Nb3Si2 in No. 127, structure optimized with r2SCAN by LAK + Boltzmann transport with a constant mean free path (remark: not checked against measurements) -> transverse orbital magnetoresistance Δρ/ρ (averaged over three axes, with field times mean free path at 100 T nm) 1.9 %, transverse orbital magnetoresistance Δρ/ρ (averaged over three axes, with field times mean free path at 1000 T nm) 37 %, longitudinal orbital magnetoresistance Δρ/ρ (averaged over three axes, with field times mean free path at 100 T nm) 0.83 %, longitudinal orbital magnetoresistance Δρ/ρ (averaged over three axes, with field times mean free path at 1000 T nm) 12 %
SiO2 (amorphous, surface OH: 4.1 nm⁻²), band of the antisymmetric C-H stretch of CH3 bonded to N (the lower in wavenumber of 2 such; one mode per cell) at the reacting site after the step O-H* + SiMe3(NMe2) → O-SiMe2(NMe2)* + CH4, cell area 1.5 nm² by DFT (PBEsol) (remark: one small patch, and a learned potential made the glass; the product may have lower forms) -> mean length of the stretching bonds 1.105 Å
wz-GaN:Ca,Hf with 16.7% Ca and 16.7% Hf as percentages of all cation sites, σ = 0, monodomain, single SQS configuration, Ga32Ca8Hf8N48 by DFT (PBEsol) (remark: not checked against measurements) -> piezoelectric constant e33 1.39 C/m², piezoelectric constant e31 -0.56 C/m², piezoelectric constant e15 -0.29 C/m², piezoelectric constant e31,f of a clamped film -1.28 C/m²
wz-AlN:Ca,Zr with 16.7% Ca and 16.7% Zr as percentages of all cation sites, (0001) film, -3% biaxial strain, one Al32Ca8Zr8N48 SQS by DFT (PBEsol) (remark: not checked against measurements) -> longitudinal sound speed along c at open circuit 8.57 km/s
Sc-doped SrTiO3 perovskite with 1 Sc on Ti sites and 1 interstitial hydrogen per 8 f.u., most stable configuration found, fully relaxed, P1 symmetry, pseudocubic a ≤ b ≤ c by PBEsol on r2SCAN+rVV10 geometries (remark: not checked against measurements) -> mean Born effective charge of H along a 0.68 e, mean Born effective charge of H along b 0.94 e, mean Born effective charge of H along c 0.30 e
hydrolytic Si–N scission mediated by aqueous H2SO4 in a SiF3-N(SiH3)2 cluster representing silicon nitride, 3 more waters included explicitly, 1 mol dm⁻³ etchant with its components already associated, proceeds associatively by r2SCAN-D4/SMD//B3LYP-D4 (remark: this method missed its lab check; the change with temperature is unreliable; ωB97M-V's Si-N barriers are far below those from measured etch rates) -> log10 of the Eyring rate per bond in s⁻¹ (80 °C, 1 mol/L of preassociated etchant) 4.6, log10 of the Eyring rate per bond in s⁻¹ (160 °C, 1 mol/L of preassociated etchant) 4.3
amorphous InGaZnO4 with a low mass density of 5.24 g cm⁻³, O atom (bonded to 2 Ga and 1 Zn; 2.82 Å from the defect) at an O vacancy (charge +2; the missing O was bonded to 2 Ga and 1 Zn; nearest metals Ga at 2.2 Å, Zn at 2.3 Å, Ga at 2.6 Å, Zn at 3.0 Å and Ga at 3.3 Å) by LAK on r2SCAN geometries (remark: such values missed their lab check; a learned potential made the glass; the structure isn't a minimum in HSE06; includes a lasting rearrangement of the glass) -> quadrupole coupling C_Q of ¹⁷O 5.22 MHz
initially bare Al(110), after adsorbing 2.2 O per nm², 0.90 nm² cell by r2SCAN+rVV10 (remark: from a provisional projection) -> mean ICOHP of the intact back bonds to Al before the modification (surface Al bonded to 1 O of the added atoms) -2.21 eV, mean ICOHP of the intact back bonds to Al after the modification (surface Al bonded to 1 O of the added atoms) -1.90 eV
F3NO → NF3 + O (gas phase) by PBE0-D3(BJ)//ωB97X-D3(BJ) (remark: not checked against measurements) -> bond dissociation energy at 0 K 3.07 eV
C-decorated Σ7(321)/[-111] STGB in bcc-Mo, interstitial solute, 1.08×10¹⁴ atoms/cm² by r2SCAN + Landauer transport (remark: this method missed its lab check on pure metals' clean boundaries; may not be converged) -> specific resistance added to the clean boundary's 0 fΩ m², specific resistance 0.766 fΩ m², mean electron reflection probability 47.7 %, Landauer conductance per area 0.6228 ×10¹⁵ S/m²
N at the coincidence interface of Ru(0001) with N-terminated TiN(111), substituting on the most compressed Ru site, one solute atom per 1.01 nm², matched at 16:13 surface cells, rotated by 13.9°, TiN strained by 0.3% and 0.3% by DFT (r2SCAN) (remark: not checked against measurements; an idealized interface, with no sites tried inside the TiN) -> segregation energy from an interstitial site in bulk Ru (negative if bound) -0.41 eV
the gas-phase dissociative ionization e⁻ + ZrS → Zr + S⁺ + 2 e⁻ by B2GP-PLYP-D3(BJ)//ωB97X-D3(BJ) (remark: not checked against measurements; a ground state's spin is unsure; an atom's spin-orbit lowering may be too small) -> thermochemical threshold energy at 0 K 15.91 eV
metallic silver in No. 225, Cl atom adsorption on the (111) surface, Cl in an hcp hollow at the {100}-microfaceted (A) step of unreconstructed (557), coordinated to 2 step-edge Ag and 1 terrace Ag, terrace width 14.1 Å, Cl spacing 8.6 Å along the step by DFT (PBEsol) (remark: converged only to about 0.04 eV) -> change in the work function from the clean surface's 0.35 eV
GeFCl → GeF + Cl (gas phase) by CCSD(T)//ωB97X-D3(BJ) (remark: not checked against measurements) -> bond dissociation energy at 0 K 4.19 eV
gas-phase reaction WHCl5 → WCl5 + H by ωB97M-V//PBE0-D3(BJ) (remark: not checked against measurements; spin-orbit coupling is treated only roughly) -> bond dissociation enthalpy at 298 K 129.1 kJ/mol, Gibbs energy of reaction at 298 K and 1 bar 98 kJ/mol, Gibbs energy of reaction at 500 K and 1 bar 77 kJ/mol, Gibbs energy of reaction at 700 K and 1 bar 55 kJ/mol
the gas-phase reaction BiF3 + NH3 → BiF2(NH2) + HF by r2SCAN-D4//PBE0-D3(BJ) (remark: not checked against measurements; the saddle lies below the separated products; the barrier from the reactants' complex may be much higher) -> activation enthalpy at 298 K (one step, from separated reactants) 1.5 kJ/mol
Na on Ta's site in amorphous Ta50Si20N30, mean over sites by PBEsol on r2SCAN geometries (remark: not checked against measurements; a learned potential made the glass; some hops differ from the host atom's; sites were chosen for an easy hop of the host's atom) -> binding energy to a neighbouring Ta vacancy (positive if they attract) 0.52 eV
gas-phase Ge(OAc)⁺ production via e⁻ + Ge(OAc)2 → Ge(OAc)⁺ + OAc + 2e⁻ by ωB97M-V//ωB97X-D3(BJ) (remark: not checked against measurements) -> thermochemical threshold energy at 0 K 10.94 eV
the gas-phase ligand exchange Ni(CH2CHCH2)Cp + AlCl3 → NiCpCl + Al(CH2CHCH2)Cl2 by ωB97M-V//ωB97X-D3(BJ) (remark: not checked against measurements) -> reaction enthalpy at 298 K 59.2 kJ/mol, Gibbs energy of reaction at 100 °C and 1 bar 45.9 kJ/mol, Gibbs energy of reaction at 200 °C and 1 bar 42.9 kJ/mol, Gibbs energy of reaction at 300 °C and 1 bar 40.1 kJ/mol, Gibbs energy of reaction at 400 °C and 1 bar 37.3 kJ/mol
gas-phase reaction Ta(NtBu)(NEt2)3 + NH3 → Ta(NtBu)(NH2)(NEt2)2 + HNEt2 by ωB97M(2)//PBE0-D3(BJ) (remark: not checked against measurements; the barrier from the reactants' complex may be much higher) -> activation enthalpy at 298 K (one step, from separated reactants) 31.7 kJ/mol
the reaction NH3* + F* → NH2* + HF* on Ir(211) by harmonic transition-state theory on optB88-vdW//rev-vdW-DF2 (remark: the same calculation in rev-vdW-DF2 missed its lab check on barriers; a lower minimum lies just before the saddle) -> log10 of the forward rate constant in s⁻¹ (200 °C, per site at unit coverages) 4.8, log10 of the forward rate constant in s⁻¹ (300 °C, per site at unit coverages) 6.2, log10 of the forward rate constant in s⁻¹ (400 °C, per site at unit coverages) 7.1
trigonal Te in P3121, interstitial O, with the pure elements as reservoirs by r2SCAN+rVV10 with HSE06 band edges (remark: an unsure finite-size correction; a lower state may be missing; not checked against measurements) -> formation energy with Fermi level in mid gap -0.46 eV, most stable charge with Fermi level in mid gap 0.00 e
the aqueous cleavage of the B-N bond of B(OH)2-NHSiH3 (a cluster model of SiBN) by water, 3 further explicit waters, in pure water, associative path by r2SCAN-D4/SMD//B3LYP-D4 (remark: this method missed its lab check) -> Gibbs energy barrier at 25 °C (largest rise from the reactants or any minimum reached first) 64.1 kJ/mol, log10 of the Eyring rate per bond in s⁻¹ (25 °C, in pure water) 1.6
the aqueous cleavage of the Sc-O bond of Sc(OH)2(H2O)-OSc(OH)2(H2O) (a cluster model of Sc2O3) by acid hydrolysis with H3O⁺, 3 further explicit waters, etchant at 1 mol/L, hydrolysis by ωB97M-V/SMD//B3LYP-D4 (remark: this method missed its lab check; includes the metal's uptake of water; the metal may hold too few waters; forms with a further bridge, which can be much lower, were left out) -> Gibbs energy of the reactant complex relative to the separated reactants (25 °C) -117.8 kJ/mol, Gibbs energy of the transition state relative to the separated reactants (Sc-O breaks, 25 °C) -53.3 kJ/mol, Gibbs energy of the product complex relative to the separated reactants (25 °C) -60.2 kJ/mol